When the Y_Al defect in α-aluminum oxide (uncharged defects at 1E20/cm3, mean over crystal directions) is calculated with PBEsol (partly with r²SCAN force constants) + T-matrix and Boltzmann transport (remark: the same calculation in r2SCAN missed its lab check), the relative reduction in κph (300 K) is 28 % and the additional thermal resistivity at 300 K is 11 m K/kW.
When the B_i defect in ruthenium aluminide (space group No. 221) (B at the most stable site, with 2 Al and 4 Ru neighbors, relative to α-rhombohedral boron) is calculated with r²SCAN+rVV10 on rescaled r²SCAN geometries (remark: not checked against measurements), the E_sol (no ZPE) is 0.89 eV.
When an O atom (bonded to 1 In, 1 Ga and 1 Zn; 2.91 Å from the defect) at interstitial H (charge -1; as H on metal; nearest metals Zn at 1.7 Å, Zn at 2.1 Å, Ga at 2.5 Å, In at 3.2 Å and Zn at 3.4 Å) in amorphous mixed oxide of indium, gallium and zinc in the atomic proportions 1:3:2 is calculated with LAK on r²SCAN geometries (remark: such values missed their lab check; a learned potential made the glass; usually not the lowest form at this charge), the C_Q(¹⁷O) is 5.19 MHz.
We ran PBEsol ΔSCF on HSE06 geometries on an O atom (bonded to 2 Si at 1.63 to 1.65 Å with an angle of 132°; 3.1 Å from the defect's centre; 1.4 Å into the amorphous SiO2 from the interface) at a Si dangling bond (backed by three Si, a centre of the Pb family) (charge 0; spin moment 1 μB; 0.9 Å into the Si from the interface) in a stack of SiO2 on Si(001) under 1.5% biaxial tension (remark: atoms' shifts narrowly missed their lab check; one small model of the interface) and found that its O 1s ΔBE, initial-state part (with defect minus without, same atom) is -0.01 eV and its final-state relaxation contribution to the O 1s BE shift vs. the same atom with no defect is -0.04 eV.
When the reaction WH2Cp2* → WH2(Cp)* + (Cp)* on W(110) is calculated with harmonic transition-state theory on rev-vdW-DF2 (remark: this method missed its lab check on barriers; the barrier may be too low, as DFT didn't follow the whole path; the barrier may be far too high, as the path may not begin at the reactant's lowest pose; it probably has a faster way to split), the log10 of the forward rate constant in s⁻¹ at 200 °C is 8.0, the log10 of the forward rate constant in s⁻¹ at 300 °C is 8.8, the log10 of the forward rate constant in s⁻¹ at 400 °C is 9.4, the common logarithm of the rate constant of the back reaction in s⁻¹ per site, at 300 °C and unit coverages is 5.6 and the log10 of the reactive sticking coefficient at 300 °C is 0.0.
We ran LAK on r²SCAN geometries on an In atom (bonded to 5 O and 1 H; to 6 O without the defect; 2.29 Å from the defect) at an O vacancy holding one H (charge +1; as H on metal; the missing O was bonded to 3 In and 1 Ga; nearest metals Ga at 2.0 Å, In at 2.3 Å, In at 2.4 Å, In at 2.5 Å and In at 2.9 Å) in amorphous mixed oxide of indium, gallium and zinc in the atomic proportions 3:1:1 (remark: such values missed their lab check, which had only other elements; a learned potential made the glass) and found that its ¹¹⁵In quadrupolar coupling constant C_Q is -234 MHz.
When Bi on C's site in 4H-SiC (space group P63mc) (4H polytype, hexagonal (h) C site, charge +1) is calculated with HSE06 (partly with r²SCAN force constants) + T-matrix (remark: not checked against measurements; the defect's scattering is probably a little low; a weak resonance can come from the cell's size; from a small supercell, whose images affect the defect strongly), the frequency of resonant phonon scattering is 3.1 THz.
We ran r²SCAN on the Y_Si defect in zinc-blende GeSi (chemically ordered cell, net defect charge +1, Y relaxes away from the substitutional site) (remark: rough, as its electronic state depends on the k-points; sensitive to a small gap between the defect's levels) and found that its k_stretch(Y–Ge) for the Ge closest to Y among those adjacent to it or to its initial site is 6.7 eV/Å², its Y–Ge stretching force constant for the 2nd nearest Ge atom among the neighbors of Y and of its initial site is 6.1 eV/Å² and its stretching constant k(Y–Ge) for the 3rd–4th nearest Ge among atoms neighboring Y or its starting site is 4.9 eV/Å².
We ran scalar-relativistic Hartree-Fock on a neutral Ag atom interacting with a neutral Sb atom in vacuum (lowest state found, referenced to the free atoms) (remark: not checked against measurements) and found that its interatomic potential energy U(r) at r = 2.4 Å is 0.067 eV.
We ran TASK on r²SCAN geometries on the coherent twin boundary on (111) in InP (space group F-43m) (a rotation twin, under 2% tensile biaxial strain in the plane, repeated every 34 Å) (remark: not checked against measurements; a shift away from the gap comes only from the repetition) and found that its computed bandgap narrowing is -0.018 eV, its valence band maximum relative to that of the perfect crystal is -0.005 eV and its conduction band offset relative to the perfect crystal (positive upward) is 0.013 eV.
We ran rev-vdW-DF2 on the (110) surface plane of cobalt monosilicide (space group No. 198) (outer planes as cut: Co/CoSi/Si/Si at depths of 0.0/0.7/1.2/1.6 Å) (remark: not checked against measurements) and found that its electron work function is 4.75 eV. As measured, CoSi (P213) has a work function of 4.87 eV (polycrystal).
We ran B2GP-PLYP-D3(BJ)//ωB97X-D3(BJ) on the unimolecular decomposition of OsS3(g) to OsS2(g) and S(g) (remark: not checked against measurements) and found that its 0 K bond dissociation energy is 5.30 eV.